According to r²SCAN+U+rVV10, Sr4FeO5 [Pmmm, orthorhombic] has a heat of formation of -2.76 eV atom⁻¹.
At the r²SCAN+rVV10 level, PbMnTeO6 [P312, trigonal] shows a heat of formation of -1.57 eV atom⁻¹.
At the PBE level, Mn3FeP4 [R3, rhombohedral] shows a heat of formation of -0.47 eV atom⁻¹.
According to r²SCAN+rVV10, Tl2HfO3 [Cmcm, orthorhombic] has a heat of formation of -2.11 eV atom⁻¹.